Calculated properties

* single gas-phase pair of neutral K and Tl atoms, lowest electronic state found, positive if the Tl end is positive: scalar-relativistic r²SCAN μ(R = 0.3 Å) 3.09 D, μ(R = 0.35 Å) 3.25 D, μ(R = 0.4 Å) 2.34 D, μ(R = 0.45 Å) -0.88 D, μ(R = 0.5 Å) -2.23 D, μ(R = 0.6 Å) -4.02 D
* gaseous AlCl3(NHMe2), name: trichloro(dimethylamine)aluminium: ωB97M-V without VV10//ωB97X-D3(BJ) dipole moment μ 6.52 D
* gaseous Al(N(CH3)2)Cl2: PBE0-D3(BJ) molecular dipole moment 2.26 D, HOMO level -6.86 eV, calculated H-L gap 6.00 eV, ZPVE 225.8 kJ mol⁻¹, standard molar entropy at 298 K 379 J/(mol K)
* gaseous HOSiH2OSiH2OSiH2OSiH2F: ωB97X-D3(BJ) μ 1.35 D
* gaseous IrH(CH3O)(acac)(CO)2, acac: acetylacetonate: ωB97X-D3(BJ) μ 2.27 D
* gaseous Ta(CH3)2Cl3: ωB97X-D3(BJ) μ 1.41 D
* gaseous Ga(hfac)3, from the crystal with space group P21/c, 4 formula units per primitive cell, hypothetical packing copied from the Cr analogue: rev-vdW-DF2 μ 0.17 D, smallest harmonic vibrational wavenumber ν̃_min 4 1/cm, mean bond length ⟨d(Ga–O)⟩ 1.975 angstrom
* gaseous AlMeCl2(C2H4): PBE0-D3(BJ) molecular dipole moment 3.94 D, energy of the highest occupied molecular orbital -8.22 eV, calculated H-L gap 6.56 eV, E_ZPE 242.9 kJ mol⁻¹, standard molar entropy at 298 K 417 J/(mol K), harmonic frequency of the strongest IR band 1044 1/cm
* gaseous TaPhF4, name: tetrafluoro(phenyl)tantalum: ωB97M-V without VV10//ωB97X-D3(BJ) dipole moment μ 2.94 D
* gaseous W(NtBu)(NMe2)2, name: (tert-butylimido)bis(dimethylamido)tungsten: ωB97M-V without VV10//ωB97X-D3(BJ) dipole moment μ 1.37 D
* gaseous GeH2(NH2), name: amidodihydridogermanium: ωB97M-V without VV10//ωB97X-D3(BJ) dipole moment μ 1.22 D
* gaseous MoO2(Me-amd), name: (N,N'-dimethylacetamidinato)dioxomolybdenum: ωB97M-V without VV10//ωB97X-D3(BJ) dipole moment μ 7.72 D
* single gas-phase pair of neutral W and Pt atoms, lowest electronic state found, positive if the Pt end is positive: scalar-relativistic r²SCAN μ(R = 1.6 Å) 0.62 D, μ(R = 1.8 Å) 0.24 D, μ(R = 2 Å) -1.47 D, μ(R = 2.2 Å) -2.11 D
* gaseous Hf(OB(OSiH3)2)(CH3O)2Cp: ωB97X-D3(BJ) μ 3.90 D
* gaseous ZnCl2(SMe2): PBE0-D3(BJ) molecular dipole moment 6.18 D, energy of the highest occupied molecular orbital -7.82 eV, calculated H-L gap 6.96 eV, E_ZPE 209.2 kJ mol⁻¹, standard molar entropy at 298 K 431 J/(mol K), harmonic frequency of the strongest IR band 441 1/cm
* gaseous TeHMe, name: hydrido(methyl)tellurium: ωB97M-V without VV10//ωB97X-D3(BJ) dipole moment μ 1.13 D
* gaseous NbO(OtBu)3: PBE0-D3(BJ) molecular dipole moment 0.47 D, energy of the highest occupied molecular orbital -7.82 eV, calculated H-L gap 7.54 eV, E_ZPE 998.4 kJ mol⁻¹, standard molar entropy at 298 K 660 J/(mol K), harmonic frequency of the strongest IR band 1009 1/cm
* gaseous ZrCl3: ωB97X-D3(BJ) μ 0.01 D
* single gas-phase pair of neutral K and V atoms, lowest electronic state found, positive if the V end is positive: scalar-relativistic r²SCAN μ(R = 1.1 Å) 0.90 D, μ(R = 1.2 Å) 0.67 D, μ(R = 1.3 Å) 0.18 D, μ(R = 1.4 Å) -0.45 D, μ(R = 1.5 Å) -1.16 D, μ(R = 1.6 Å) -1.93 D
* gaseous SnHEt3, name: triethylhydridotin: ωB97M-V without VV10//ωB97X-D3(BJ) dipole moment μ 0.64 D
* gaseous Zr(iBu)Cl3: PBE0-D3(BJ) molecular dipole moment 2.98 D, energy of the highest occupied molecular orbital -7.76 eV, calculated H-L gap 5.58 eV, E_ZPE 324.7 kJ mol⁻¹, standard molar entropy at 298 K 465 J/(mol K), harmonic frequency of the strongest IR band 405 1/cm
* single gas-phase pair of neutral Rb and Rh atoms, lowest electronic state found, positive if the Rh end is positive: scalar-relativistic r²SCAN μ(R = 2.2 Å) -4.59 D
* gaseous Mo(SiH3)F5: PBE0-D3(BJ) molecular dipole moment 2.41 D, energy of the highest occupied molecular orbital -8.53 eV, calculated H-L gap 4.06 eV, E_ZPE 97.5 kJ mol⁻¹, standard molar entropy at 298 K 407 J/(mol K), harmonic frequency of the strongest IR band 723 1/cm
* gaseous SbH2(nPr): PBE0-D3(BJ) molecular dipole moment 0.92 D, energy of the highest occupied molecular orbital -6.88 eV, calculated H-L gap 6.39 eV, E_ZPE 281.2 kJ mol⁻¹, standard molar entropy at 298 K 345 J/(mol K), harmonic frequency of the strongest IR band 1943 1/cm
* gaseous WHCl4: PBE0-D3(BJ) molecular dipole moment 0.98 D, energy of the highest occupied molecular orbital -6.57 eV, calculated H-L gap 2.64 eV, E_ZPE 34.5 kJ mol⁻¹, standard molar entropy at 298 K 396 J/(mol K), harmonic frequency of the strongest IR band 378 1/cm
* gaseous Si(SiH3)2, name: bis(silyl)silicon: ωB97M-V without VV10//ωB97X-D3(BJ) dipole moment μ 0.33 D
* gaseous SiI3CH2CHCH2: PBE0-D3(BJ) molecular dipole moment 1.49 D, HOMO level -7.47 eV, calculated H-L gap 5.58 eV, ZPVE 194.5 kJ mol⁻¹, standard molar entropy at 298 K 459 J/(mol K)
* gaseous Ru(MeCp)2: PBE0-D3(BJ) molecular dipole moment 0.55 D, energy of the highest occupied molecular orbital -5.87 eV, calculated H-L gap 5.69 eV, E_ZPE 591.0 kJ mol⁻¹, standard molar entropy at 298 K 443 J/(mol K), harmonic frequency of the strongest IR band 3042 1/cm
* single gas-phase pair of neutral Mg and Ga atoms, lowest electronic state found, positive if the Ga end is positive: scalar-relativistic r²SCAN μ(R = 0.5 Å) 1.08 D, μ(R = 0.6 Å) 1.16 D, μ(R = 0.7 Å) -1.14 D, μ(R = 0.8 Å) -0.75 D, μ(R = 0.9 Å) -0.66 D, μ(R = 1 Å) -0.71 D
* gaseous Sc(Me-amd)Cp2, Me-amd: N,N'-dimethylacetamidinate: PBE0-D3(BJ) molecular dipole moment 2.48 D, HOMO level -5.55 eV, calculated H-L gap 4.82 eV, ZPVE 786.0 kJ mol⁻¹, standard molar entropy at 298 K 583 J/(mol K)
* single gas-phase pair of neutral Sr and Zr atoms, lowest electronic state found, positive if the Zr end is positive: scalar-relativistic r²SCAN μ(R = 1.3 Å) -0.04 D, μ(R = 1.4 Å) -0.22 D, μ(R = 1.5 Å) -0.49 D, μ(R = 1.6 Å) -0.82 D, μ(R = 1.8 Å) -1.52 D, μ(R = 2 Å) -1.74 D
* gaseous Ru(C6H6)(chd), chd: 1,3-cyclohexadiene: PBE0-D3(BJ) molecular dipole moment 1.79 D, energy of the highest occupied molecular orbital -5.39 eV, calculated H-L gap 5.12 eV, E_ZPE 597.6 kJ mol⁻¹, standard molar entropy at 298 K 427 J/(mol K), harmonic frequency of the strongest IR band 3018 1/cm